With r2SCAN+D3(BJ), we obtain for Na incorporated on the Pt sublattice (site 3 of 3) in tetragonal Pt$_{3}$Al (space group P4/mbm) (on 1 of 24 sublattice sites) a density of states within about 0.4 eV of the Fermi level of 0.456 states/eV per atom.
With r2SCAN, we obtain for a (101) slab of MgScNi (space group P4/mmm) (d$_{slab}$ = 9.1 Å) a density of states within about 0.2 eV of the Fermi level of 0.714 states/eV per atom.
With r2SCAN, we obtain for a neutral Cd antisite on the Te site in Cd$_{7}$Se$_{5}$Te$_{2}$ (space group I$\bar{4}$m2) (supercell of 28 atoms) a mean outward shift of the defect site's first shell of neighbours of 0.016 Å and a largest shift of a host atom of 0.103 Å.
Calculations on the (100) surface of Sc2ZrAl5 (space group I4/mmm) (10.2 Å film) with mBEEF (remark: doubtful: it includes the strain energy of another functional's geometry) yield a surface energy of 1.3 J/m2.